Calculated properties

We ran vdW-DF3-opt2 on Ca4La3YZn4 (space group #8) (remark: doubtful: it includes the strain energy of another functional's geometry) and found that its enthalpy of formation is -0.19 eV atom⁻¹. We ran DFT (LDA) on HfSiTi (space group #46) and found that its enthalpy of formation is -0.73 eV atom⁻¹. When AlInY2 (space group #38) is calculated with DFT-PBEsol, the enthalpy of formation is -0.46 eV atom⁻¹. When CuNiRhSi (space group #216) is calculated with RPA@r2SCAN, the enthalpy of formation is -0.38 eV atom⁻¹. When BaMgAg2V2O8 (space group P-3) is calculated with AM05 (remark: doubtful: it includes the strain energy of another functional's geometry), the enthalpy of formation is -2.16 eV atom⁻¹. We ran DFT-r2SCAN on As4Se3TeTi4 (space group #5) and found that its enthalpy of formation is -0.92 eV atom⁻¹. When Bi4CdSr4Zn (space group #8) is calculated with DFT-HSE06, the enthalpy of formation is -0.83 eV atom⁻¹. We ran PET-OMat-S (machine-learned potential) on Ag3AuS2 (space group R-3m) and found that its enthalpy of formation is -0.10 eV atom⁻¹.